{"formula": "ring-opening reaction of cyclo[CCHCH(O)CHCHCH]* to adsorbed CHCHCHCCHCHO over Ir(111)", "xc": "optB88-vdW//rev-vdW-DF2", "remark": "the same calculation in rev-vdW-DF2 missed its lab check", "ETS − EIS, with the adsorbed reactant as initial state [eV]": 0.99}